Computed values

AuGaSe2 (P42/m), (101) surface, 13.2 Å film / GGA-PBEsol / electron affinity (EA): 4.04 eV